Simulation summary

Within GGA-PBEsol, Pt4/Rh(111) (most favorable lying-down configuration) is found to have a min. d(Pt–Pt), intracluster of 2.54 Å, a d_min to surface Rh of 2.52 Å, a Q_Bader of the cluster of -0.62 e, a m_s of the cluster (Hirshfeld, net) of 0.0 μB and a cluster–support adhesion energy, E_adh (gas-phase cluster fixed in the adsorbed geometry as reference, positive for binding) of 12.05 eV.
The removal of one surface atom as InI3(g) on I adsorbed on clean InP(110), coverage 4.1 nm⁻² (simulation cell with a 1.47 nm² cross-section parallel to the surface) was studied in r2SCAN+rVV10 (remark: not checked against measurements; a rebuilt layer, which a real surface needn't reach; an upper bound), where its lowest removal energy found among the sites, with any ligands supplied by the surface equals 3.83 eV.
Within r2SCAN+rVV10, the reaction Ga* + F* + H2(g) → GaH* + HF(g) at a top Ga atom (originally bonded to 3 N and 3 F) on GaN(0001):F (3 F per 4 top Ga) (simulation cell with a 1.40 nm² cross-section parallel to the surface) (remark: not checked against measurements; the polar slab has an unscreened field) is found to have a reaction energy for uptake of the ligand of 0.95 eV.
Er on Si's site in 4H-SiC in P63mc (4H polytype, quasi-cubic (k) Si site, charge -1) was studied in r2SCAN + T-matrix (remark: not checked against measurements; the defect's scattering is probably a little low; a charged defect's resonance can depend on the cell's size), where its frequency of the lowest phonon-scattering resonance, sharp or broad, determined from scattering phase shifts equals 3.0 THz.
Within HSE06 on r2SCAN geometries, a Ga atom (bonded to 4 O at 1.79 to 2.00 Å) in amorphous oxide of In and Ga in the atomic ratio 1:5 (pristine, quenched model 4) (remark: such values missed their lab check; a learned potential made the glass) is found to have a C_Q (e²qQ/h) of ⁷¹Ga of -28.1 MHz.
Mn on Si's site in Si2N2O in Cmc21 (charge +1, spin 1, about C1 symmetry, nucleus: Si with 1 O at 1.61 Å and 3 N at 1.71 to 1.77 Å, 3.07 Å from the atom with the most spin, mean of 2 alike) was studied in HSE06, where its spin density integrated over the atom's Voronoi cell equals 0.009 electrons, its s-orbital spin population in the atom's PAW sphere equals 0.002 electrons, its p-projected spin magnetization within the atom's PAW sphere equals 0.004 electrons and its N_d↑ − N_d↓ in the atom's PAW sphere equals 0.002 electrons.
Within r²SCAN, an O atom (bonded to 3 In and 1 Zn; 3.47 Å from the defect) at interstitial H (charge +1; as a hydroxyl; nearest metals Ga at 2.4 Å, Zn at 2.4 Å, Zn at 2.7 Å, In at 3.0 Å and In at 3.2 Å) in a-InGaZnO (In:Ga:Zn = 3:1:1) (remark: not checked against measurements; a learned potential made the glass; without the cell's charged background, about 0.2 eV higher per unit of positive charge; with the core hole its sign may differ) is found to have an initial-state O 1s core-level binding energy shift relative to the O average in the defect-free film of -0.44 eV and an O 1s BE shift (initial state only, same atom, defective minus pristine) of 0.15 eV.
Within r²SCAN, a Ga atom (neighbours O at 1.85, 1.86 and 1.91 Å; H at 1.55 Å; nearest metal Zn at 2.96 Å; 1.55 Å from the defect) at an O vacancy holding two H (charge 0; as one H on metal and a hydroxyl; the missing O was bonded to 2 In and 1 Ga; nearest metals Ga at 1.9 Å, In at 2.3 Å, In at 2.5 Å, Zn at 3.2 Å and Zn at 3.8 Å) in amorphous In-Ga-Zn oxide (In:Ga:Zn = 5:1:6) (remark: such values missed their lab check; a learned potential made the glass; it may ionize in a larger cell) is found to have a C_Q (e²qQ/h) of ⁷¹Ga of -26.0 MHz and an electric-field-gradient (EFG) asymmetry η of 0.35.
Within HSE06, a Cl interstitial defect (Cl_i) in diamond cubic Si (charge 0, spin 1/2, about C2 symmetry, nucleus: Si with 4 Si at 2.35 to 2.36 Å, 3.25 Å from the atom with the most spin, mean of 2 alike) (remark: the cell is far too small for this state; sensitive to the k-mesh; the isotropic part lacks core polarization) is found to have an isotropic part of the ²⁹Si hyperfine tensor of -17.3 MHz and an anisotropic part b of the silicon-29 hyperfine interaction (where A∥ = a + 2b) of 0.42 MHz.
an Ir adatom on Hf(0001) was studied in RPBE (remark: the same calculation in r2SCAN+rVV10 missed its lab check on barriers; the slab's magnetism may be an artefact), where its E_a for hopping along the fast-diffusion direction equals 0.387 eV.
the aqueous conversion of [Ce(C3H6NO2)(H2O)6]²⁺ (distorted dodecahedral, doublet, ligand bound by 2 carboxyl O) to [Ce(C3H6NO2)(H2O)7]²⁺ (capped square antiprismatic, doublet, ligand bound by 2 carboxyl O) (balanced by liquid water; ligand, in any protonation state: β-alaninate) was studied in ωB97M-V/SMD//B3LYP-D4 with no outer waters (remark: not checked against measurements), where its standard Gibbs free energy change at 25 °C equals -0.4 kJ/mol.
Ba on Zn's site in MgZnSe2 in P-4m2 (an ordered alloy) was studied in r2SCAN+rVV10 with HSE06 band edges + a polaron self-interaction correction (remark: the host's gap may be too narrow), where its transition level ε(+/0) measured from the VBM equals 0.32 eV and its transition level ε(+/0) measured down from the CBM equals 2.62 eV.
Within one-shot HSE06 on r2SCAN+rVV10 orbitals and geometries, a free-standing (101) film of 6 cation layers cut from anatase (I41/amd) TiO2 (2×1 cell, bare, doped with 1 Ca for Ti and 1 O vacancy per 39 Å² cell, dopants in the second cation layer) (remark: not checked against measurements) is found to have a solution energy (taking up rock-salt CaO and giving off rutile TiO2) of 1.189 eV per Ca.
A Zn atom (neighbours O at 1.89, 1.91 and 1.92 Å; nearest metal Zn at 2.82 Å; 2.14 Å from the defect) at an O vacancy holding one H (charge 0; as H on metal; the missing O was bonded to 1 Ga and 3 Zn; nearest metals Zn at 1.7 Å, Zn at 2.0 Å, Zn at 2.1 Å, Ga at 2.2 Å and Zn at 3.3 Å) in amorphous oxide of Ga and Zn in the atomic ratio 1:2 was studied in HSE06 on r2SCAN geometries (remark: not checked against measurements; a learned potential made the glass; the isotropic part lacks core polarization; this form is never the stable one in HSE06), where its isotropic part of the ⁶⁷Zn hyperfine interaction equals 69.9 MHz, its principal value of A(⁶⁷Zn) with the smallest magnitude equals 60.8 MHz, its zinc-67 principal hyperfine parameter A of intermediate magnitude equals 65.5 MHz and its principal value of A(⁶⁷Zn) with the largest magnitude equals 83.5 MHz.
Within harmonic transition-state theory on rev-vdW-DF2, the Ta(CH3)3Cl2* → Ta(CH3)3Cl* + Cl* step on Si-terminated TaSi2(10-12) at a CH3 precoverage of 6.5 nm⁻² (1.53 nm² of surface per periodic cell) (remark: this method missed its lab check on clean surfaces' barriers; the surface itself rearranges; the saddle has no imaginary mode on a rigid slab; the layer rearranges into a higher form than its reference, and a lower one may exist; may be too fast, as any rise to the separated fragments isn't counted) is found to have a log₁₀ of the forward rate constant k_f (s⁻¹) at 200 °C of -11.5, a log₁₀ of the forward rate constant k_f (s⁻¹) at 300 °C of -8.2 and a log₁₀ of the forward rate constant k_f (s⁻¹) at 400 °C of -5.8.
Within DD-r2SCAN, Ti on Mg's site next to a vacancy of Mg in MgO in Fm-3m (in its lowest form at each charge) (remark: the supercell may bias an open shell's anisotropy; not checked against measurements) is found to have a minimum dE_f/dε over defect orientations for biaxial tensile strain in the (001) plane, q = -1, E_F at the VBM of -75 meV/%, an upper bound over defect orientations of the formation energy change per unit tensile biaxial strain in the (001) plane, charge -1, Fermi level at VBM of -31 meV/%, a rate of change of the formation energy with uniaxial-stress tensile strain along [110], q = -1, Fermi energy at the valence band edge, lowest value over orientations of -35 meV/% and a strain coefficient of the formation energy (tension positive) for uniaxial loading along [110] with free lateral relaxation, most positive over orientations, charge -1, Fermi level at E_V of -11 meV/%.
Within RPBE//r2SCAN+rVV10, the reaction O-H* + O-AlMeCl* → (O)2AlCl* + CH4 (later ligand exchange; following O-H* + AlMe2Cl → O-AlMeCl* + CH4; the grafted Al is bonded to one O and two OH of the surface) on amorphous Ta2O5 with 4.7 OH/nm² (cell cross-section 1.27 nm² parallel to the surface) (remark: r2SCAN+rVV10 missed its lab check on barriers; one patch of a glass that a learned potential made) is found to have a forward activation energy of 0.96 eV and an activation energy of the reverse reaction starting from the adsorbed products of 1.49 eV.
the aqueous conversion of [CrO2(C3H3O4)(OH)] (tetrahedral, singlet, ligand bound by 1 carboxyl O, protonated at carboxyl O) to [CrO3(C3H4O4)] (tetrahedral, singlet, ligand bound by 1 carboxyl O, protonated at carboxyl O ×2) (balanced by liquid water; ligand, in any protonation state: malonate) was studied in PBE0-D3(BJ)/SMD//B3LYP-D4 with no outer waters (remark: not checked against measurements), where its standard Gibbs free energy change at 25 °C equals 7.1 kJ/mol.
The complex formed by a Mg-for-B substitution and a Mg-for-B substitution (MgB–MgB) in h-BN in P63/mmc (at the measured lattice, charge -1, spin 1/2, about C1 symmetry, nucleus: N with 1 B at 1.38 Å and 2 Mg at 1.92 to 2.00 Å, with the most spin) was studied in PBEsol on HSE06 geometries (remark: this charge is never the stable one), where its isotropic ¹⁴N hfcc equals 21.6 MHz, its dipolar hyperfine coupling T of ¹⁴N (A∥ = A_iso + 2T) equals 33.0 MHz, its C_Q(¹⁴N) equals 3.34 MHz and its spin density integrated over the atom's Voronoi cell equals 0.678 electrons.
The reaction C2H5* + H* → C2H6(g) (recombinative desorption) at two top atoms that face each other across a trough (Al-C2H5 and Sb-H) on otherwise uncovered (110) surface of AlSb (cell cross-section 1.61 nm² parallel to the surface) was studied in HSE06-D3(BJ)//r2SCAN+rVV10 (remark: r2SCAN+rVV10 missed its lab check on barriers), where its forward activation energy equals 0.98 eV and its activation energy of the reverse reaction starting from the adsorbed products equals 1.79 eV.
Within ωB97M-V//r2SCAN+rVV10, the reaction AlCl3(NMe3)* + 3 H* (on O) → Al vacancy holding 3 H + AlCl3(NMe3)(g) at a top Al atom (originally bonded to 3 O) on bare α-Al2O3(0001) (1.37 nm² cell) (remark: not checked against measurements; a state may be metastable) is found to have an E_des(etch product) of 2.40 eV.
Within DD-r2SCAN, interstitial C in C in Fd-3m (net spin 1 μB at charge +1 and 0 μB at charge 0) (remark: a lower electronic state was found; the spin is unsure; may be a broken-symmetry spin state; other motions may carry the capture; such barriers missed their lab check, and real ones can be far lower) is found to have a non-radiative hole-capture barrier by Marcus theory, starting from charge state 0 of 0.86 eV.
The complex formed by a B-for-Si substitution and a La-for-Hf substitution (BSi–LaHf) in hafnon (HfSiO4) (Cs geometry, charge q = -1) was studied in r²SCAN, where its ⟨d(B–O)⟩ over 4 O neighbors of the defect B equals 1.473 Å and its net integrated spin magnetization equals 1 μB.
Within transition-state theory on RPBE//r2SCAN+rVV10, the ligand transfer O* + Hacnac → O-H* + acnac* (acnac = 4-iminopent-2-en-2-olate), which hands acnac to a top Sn atom (originally bonded to 5 O) on bare (110) surface of rutile SnO2 (simulation cell with a 1.29 nm² cross-section parallel to the surface) (remark: not checked against measurements; sensitive to the slab's thickness) is found to have a lg(k/s⁻¹) at 150 °C, reactant already adsorbed of 11.2, a lg(k/s⁻¹) at 250 °C, reactant already adsorbed of 11.5 and a lg(k/s⁻¹) at 350 °C, reactant already adsorbed of 11.7.
Ni diffusion by exchange with a vacancy in ZrC in Fm-3m (on the Zr sublattice, in a pair with one Zr vacancy) was studied in r²SCAN (remark: not checked against measurements; a lower path may be missing; activation energies built on it missed their lab check), where its 3D migration barrier equals 4.66 eV and its E_saddle,max (solute hops) − E_min (solute–vacancy pair) equals 3.78 eV.
Within HSE06, an Y-for-Zr substitution (YZr) in zircon-type ZrSiO4 (total magnetic moment 2 μB for q = +1 and 1 μB for q = 0) (remark: such values missed their lab check) is found to have an effective phonon energy at charge +1, +1/0 configuration coordinate of 32 meV, a reorganization energy in charge state 0, from the optimized geometry of charge state +1 of 1.31 eV, a S (q = 0, from the q = +1 geometry) of 27, an effective phonon energy at charge 0, +1/0 configuration coordinate of 42 meV and a 0 K emission peak width (FWHM) for capture of a CBM electron by the +1 charge state of 0.67 eV.
Within r2SCAN+rVV10, O-covered Ir(100) at a coverage of 10.2 O atoms/nm², starting from the clean surface (simulation cell with a 1.18 nm² cross-section parallel to the surface) (remark: a rebuilt layer, which a real surface needn't reach; from a provisional projection) is found to have an average O–Ir ICOHP of added O bonded to 2 Ir of -4.62 eV and a mean O-Ir bond order (ICOBI) for added O bonded to 2 Ir of 0.60.
An O atom (neighbours Ga at 1.92 Å (which has 4 O), Ga at 2.15 Å (5 O), In at 2.17 Å (5 O), In at 2.26 Å (6 O)) in a-InGaZnO (In:Ga:Zn = 2:3:1) (pristine, quenched model 7) was studied in r²SCAN (remark: not checked against measurements; a learned potential made the glass), where its initial-state O 1s core-level binding energy shift relative to the O average in the defect-free film equals 0.59 eV.
Within PBEsol on HSE06 geometries, the complex formed by a Ge-for-In substitution and a Mg-for-In substitution (GeIn–MgIn) in cubic In2O3 (charge +1, spin 1/2, on the In site with 6 O at a mean 2.18 Å and the In site with 6 O at a mean 2.19 Å, about C1 symmetry, nucleus: In with 6 O at 2.16 to 2.32 Å, 2.32 Å from the atom with the most spin) (remark: a lower, rearranged state exists) is found to have a ¹¹⁵In nuclear quadrupole coupling constant of 158 MHz and a spin density integrated over the atom's Voronoi cell of -0.004 electrons.
the H3PO4-promoted aqueous-phase hydrolysis of the Si-O linkage in the Si(OSiH3)F2-OSiH3 cluster representing SiO2 (3 additional explicit water molecules, 1 M etchant, associative mechanism) was studied in LC-ωPBE-D3(BJ)/SMD//B3LYP-D4 (remark: this method missed its lab check), where its relative Gibbs energy of TS4 (Si-O bond breaking, 25 °C, separated reactants set to zero) equals 56.4 kJ/mol.
the reaction AlH2(hfac)* → AlH2* + hfac* on Cu(111) (hfac: hexafluoroacetylacetonate) was studied in RPBE//rev-vdW-DF2 (remark: a bond is so stretched that an adsorbate may be little more than its pieces; DFT didn't follow the whole path; the top lies below the separated reactants or products), where its activation energy from the adsorbed reactant equals 2.09 eV.
Within HSE06-D3(BJ) on r2SCAN+rVV10 geometries, a bilayer of GaSe-type Ga2SSe (S-Ga-Ga-Se from the bottom) on HfS2 in AbC CaaC stacking (bottom-up stacking notation, uppercase anions, strained into a commensurate 1×1 cell) (remark: not checked against measurements) is found to have an electrostatic potential difference (vacuum above minus vacuum below) of 272.8 mV.